Simulation summary

short-circuited SrIrO$_3$/KNbO$_3$/SrIrO$_3$ (001) capacitor with a tetragonal P4mm film and IrO$_2$-terminated electrodes, single-domain KO-terminated slab, 17 cation layers thick, cubic perovskite SrIrO$_3$ constrained to the slab's in-plane lattice, abrupt contacts / r2SCAN+rVV10 (remark: not checked against measurements) / out-of-plane polarization in the film's middle as a share of the bulk's: 55 %
solid Ru(tmeda)(acac)2, molecular crystal, sp. gr. P$\bar{1}$, Z(primitive) = 2 / rev-vdW-DF2 (remark: this method missed its lab check on differences between like compounds; this functional's sublimation energies depend on the pseudopotentials) / static sublimation energy (no vibrations): 131.5 kJ/mol / sublimation enthalpy at 298 K (estimated as the static energy minus 2RT): 126.5 kJ/mol / energy to separate the crystal into unrelaxed molecules: 138.0 kJ/mol / energy change of a free molecule on relaxing from its shape in the crystal: -6.6 kJ/mol
gaseous C2F5CH2OH, name: 2,2,3,3,3-pentafluoro-1-propanol / ωB97M-V//ωB97X-D3(BJ) / O 2p share of the orbital emptied by vertical ionization: 60 % / C 2p share of the orbital emptied by vertical ionization: 17 % / F 2p share of the orbital emptied by vertical ionization: 11 % / H 1s share of the orbital emptied by vertical ionization: 8 % / root-mean-square radius of the orbital emptied by vertical ionization: 1.6 Å
Zr$_2$Ir in I4/mcm, tetragonal, after r2SCAN structural relaxation / r2SCAN + SOC + Boltzmann transport with a constant relaxation time (remark: the same calculation in r2SCAN missed its lab check on Hall coefficients for a constant mean free path; the lattice has imaginary phonons at 295 K in one or more functionals; the mean Hall coefficient's sign depends on the scattering that is assumed) / ordinary weak-field Hall coefficient at 295 K (negative if electron-like) (field along a): 2.05 ×10⁻¹⁰ m³/C / ordinary weak-field Hall coefficient at 295 K (negative if electron-like) (field along c): -5.83 ×10⁻¹⁰ m³/C / ordinary weak-field Hall coefficient at 295 K (negative if electron-like) (averaged over directions): -0.577 ×10⁻¹⁰ m³/C
gas-phase dissociation n-C3F7OCF=CF2⁻ → n-C3F7 + CF2CFO⁻, parent molecule: perfluoro(propyl vinyl ether) / ωB97M-V//ωB97X-D3(BJ) (remark: not checked against measurements) / dissociation energy at 0 K: 0.57 eV
NiSi in Pmmn, with the a axis shorter than b / PBEsol + Boltzmann transport (remark: the same calculation in r2SCAN missed its lab check) / phonon-limited resistivity at 673 K (along a): 28.0 μΩ cm / phonon-limited resistivity at 673 K (along b): 26.8 μΩ cm / phonon-limited resistivity at 673 K (along c): 17.3 μΩ cm / phonon-limited resistivity at 673 K (averaged over directions): 22.9 μΩ cm
an isolated pair of neutral P and W atoms, lowest electronic state found, relative to the separate atoms / scalar-relativistic PBE0 (remark: not checked against measurements; lacks spin-orbit coupling, which matters here) / interaction energy (1.5 Å apart): 9.813 eV / interaction energy (1.6 Å apart): 4.153 eV / interaction energy (1.8 Å apart): -1.778 eV / interaction energy (2 Å apart): -3.691 eV
product complex of the gas-phase reaction Si(CH3)2(N(CH3)2)2 + Si(OH)(NH2)3 → Si(CH3)2(N(CH3)2)(OSi(NH2)3) + HN(CH3)2, singlet; second reactant: a molecular model of a silanol on nitride; surface modeled: silicon nitride / ωB97X-D3(BJ) / H-N distance (bond that the reaction forms): 1.02 Å / H-N Mayer bond order (bond that the reaction forms): 0.94
gas-phase dissociative ionization e⁻ + Ir(acac)3 → Ir(acac)2⁺ + acac + 2 e⁻, acac: acetylacetonato / ωB97M-V//ωB97X-D3(BJ) (remark: not checked against measurements) / thermochemical threshold energy at 0 K: 10.19 eV
SiF* + H* → HF* + Si* on the silicon-terminated (110) surface of Mo$_3$Si / rev-vdW-DF2 (remark: this method missed its lab check) / activation barrier from the separately adsorbed reactants: 1.73 eV
isolated neutral Ti–Os atom pair, lowest-energy state found, zero impact parameter, as a function of c.m. collision energy / scalar-relativistic Hartree-Fock (remark: not checked against measurements) / distance of closest approach (at 300 eV): 0.845 Å / distance of closest approach (at 1000 eV): 0.630 Å / distance of closest approach (at 3000 eV): 0.450 Å
CH$_2$CO/RhSi(011) (MnP-type, Si-terminated, axes b < a < c) / rev-vdW-DF2 / zero-point energy change on adsorption: 0.09 eV / net Bader charge on the adsorbate: -1.13 e / work function change on adsorption (one adsorbate per 1.58 nm²): -0.11 eV / highest harmonic wavenumber of the adsorbate: 3040 cm-1
cubic In$_2$O$_3$, O-H pair (O$_{i}$–H$_{i}$), defect charge of -1 / r2SCAN (remark: such values missed their lab check) / initial-state O 1s binding-energy shift from the perfect crystal (one atom 0.5 Å from the defect's centre): -0.29 eV / initial-state O 1s binding-energy shift from the perfect crystal (mean over 3 atoms 2.4 Å from the defect's centre): -1.15 eV / initial-state O 1s binding-energy shift from the perfect crystal (mean over 3 atoms 2.7 Å from the defect's centre): -0.32 eV / initial-state O 1s binding-energy shift from the perfect crystal (mean over 2 atoms 3.3 Å from the defect's centre): -0.35 eV
gaseous NEt2, name: diethylaminyl radical / CCSD(T)//ωB97X-D3(BJ) / adiabatic electron affinity: 0.73 eV
reaction Ru(C6H6)(chd)(g) + 3 CH3OH(g) → Ru(s) + 2 cyclo[CH2CH2CH2CH2CHCH](g) + 3 HCHO(g), chd: 1,3-cyclohexadiene / CCSD(T) with measured sublimation enthalpies / reaction enthalpy at 298 K: 0.14 eV
perovskite-structured BaTiO$_3$, P4mm phase, (001) film, biaxial strain of -2% / HSE06 on r2SCAN+rVV10 geometries (remark: not checked against measurements) / computed band gap: 3.37 eV
4H-SiC(0001) with an overlayer of Al$_2$O$_3$, C atom (bonded to 3 Si at 1.82 to 1.85 Å and 1 Al at 2.33 Å; 0.0 Å from the defect's centre; 0.9 Å into the 4H-SiC from the interface at the C face (000-1) of 4H-SiC) at a C dangling bond (backed by three Si) (charge -1; 0.9 Å into the 4H-SiC from the interface at the C face (000-1) of 4H-SiC) in a stack / HSE06 ΔSCF (remark: atoms' shifts narrowly missed their lab check; one small model of the interface) / core-level C 1s binding-energy shift (relative to the mean line inside the 4H-SiC without the defect): -1.24 eV
TlCu$_2$Se$_2$ in I4/mmm, tetragonal, after r2SCAN structural relaxation / r2SCAN + SOC / ballistic conductance per area (across the (001) plane): 0.163 ×10¹⁵ S/m² / ballistic conductance per area (across the (100) plane): 0.391 ×10¹⁵ S/m² / ballistic conductance per area (across the (110) plane): 0.389 ×10¹⁵ S/m² / ballistic conductance per area (across the (101) plane): 0.380 ×10¹⁵ S/m² / ballistic conductance per area (across the (111) plane): 0.385 ×10¹⁵ S/m²
gaseous Mo(OiPr)4 / PBE0-D3(BJ) (remark: a ground state's spin is unsure) / shortest Mo-O distance (centre to ligand): 1.883 Å / longest Mo-O distance (centre to ligand): 1.925 Å / intrinsic atomic orbital charge on the central Mo: 1.54 e / Bader charge on the central Mo: 2.22 e
the aqueous cleavage of the Si-N bond of Si(OH)3-NH2 (a cluster model of silicon nitride) by F⁻, 2 further explicit waters, etchant at 1 mol/L, associative path / ωB97M-V/SMD//B3LYP-D4 (remark: this method missed its lab check; ωB97M-V's Si-N barriers are far below those from measured etch rates) / Gibbs energy barrier at 25 °C (largest rise from the reactants or any minimum reached first): 33.9 kJ/mol / log10 of the Eyring rate per bond in s⁻¹ (25 °C, 1 mol/L of etchant): 6.9 / log10 of the second-order Eyring rate constant per bond in L mol⁻¹ s⁻¹ (25 °C, dilute limit): 6.9
a-In–Ga–Zn–O with cation ratio In:Ga:Zn = 2:1:1, O atom (bonded to 2 Ga and 1 Zn; 3.49 Å from the defect) at an O vacancy (charge +2; the missing O was bonded to 2 In and 2 Ga; nearest metals In at 2.2 Å, In at 2.5 Å, Ga at 2.5 Å, Ga at 2.6 Å and In at 3.0 Å) / r2SCAN (remark: not checked against measurements; a learned potential made the glass; includes a lasting rearrangement of the glass; without the cell's charged background, about 0.2 eV higher per unit of positive charge; with the core hole its sign may differ) / initial-state O 1s binding-energy shift (relative to its element's mean in the defect-free film): 0.90 eV / initial-state O 1s binding-energy shift (relative to the same atom without the defect): 0.14 eV
the (31-41) twin boundary in hcp Ti / r2SCAN (remark: this method missed its lab check; may depend on the cell's size) / grain boundary energy: 0.569 J/m² / excess volume per area: 0.10 Å
bare W(110) slab, reaction Mo(MeCp)(CO)2(NO) → O* + C8H7MoNO2* (Mo(MeCp)(CO)2(NO) = dicarbonyl(methylcyclopentadienyl)(nitrosyl)molybdenum) at a full inhibitor layer of aniline (bound by aniline → C6H6N* + ½ H2; 2.0 per nm²), 10 Pa gas pressure, 1.48 nm² cell / transition-state theory on r2SCAN+rVV10 (remark: not checked against measurements; an upper limit; with estimated vibrations) / log10 of the net rate per site in s⁻¹, ignoring competing reactions (150 °C): 4.2 / log10 of the net rate per site in s⁻¹, ignoring competing reactions (250 °C): 4.2 / log10 of the net rate per site in s⁻¹, ignoring competing reactions (350 °C): 4.1
hydroxylated monoclinic HfO$_2$($\bar{1}$11) surface (2.3 terminal OH/nm², 2.3 bridging OH/nm²), C atom (bonded to 3 C and Hf; one of 2 alike) of intact adsorbed Hf(MeCp)2Me(OMe), adsorbed at an areal density of 0.76/nm² / HSE06 ΔSCF on r2SCAN+rVV10 geometries (remark: its lab check passed, but had no case like this) / core-level C 1s binding energy (from the vacuum level of the adsorbate-free surface, calibrated to one measured line): 289.79 eV